First-principles data

GGA-PBEsol gives a neutral Ta-on-Nb antisite defect (Ta_Nb) (site 1 of 3) in monoclinic Hf4TaNb3N8 (Pm, #6) (supercell size: 32 atoms) a density of states within about 0.4 eV of the Fermi energy of 0.272 states/eV per atom.

r²SCAN+SOC gives Ge substituting for Al (next to 2 P and 2 Sb) in Ga4Al2P3Sb3 (Cm) (1 in 6) a substitution energy E_sub of 1.71 eV.

r²SCAN predicts that a neutral In interstitial in In3PAs2 (Cm) (36-atom cell, from the pure elements) (remark: doubtful) has a formation energy E_f of 2.34 eV.

r²SCAN gives tetragonal Ti2WSi2 (P4/mbm, #127) a bulk modulus of 192 GPa.